First-principles data

With vdW-DF-C09, we obtain for GeBi2Te4 in R3m, #160 a harmonic mean of the directional hole effective masses of 0.185 m0.
With LDA, we obtain for ordered Sc0.5Al0.25In0.25N in Pmmm, #47 a harmonic mean of the directional hole effective masses of 0.400 m0, a G_VRH of 153.6 GPa, an E_VRH of 374.9 GPa, a highest Gamma-point phonon wavenumber of the calculated cell of 666.7 1/cm, an excess enthalpy over a mechanical mixture of Pmmm Sc3InN4 and Pmmm Al3InN4 of 42.67 meV per atom and a Poisson's ratio (Hill) of 0.220.
With rev-vdW-DF2, we obtain for a two-dimensional structure of δ-GaSe (2 layers) a harmonic mean of the directional hole effective masses of 2.040 m0.
With PBE+D3(BJ), we obtain for Sn3S2Se4 in Cm a harmonic mean of the directional hole effective masses of 0.608 m0.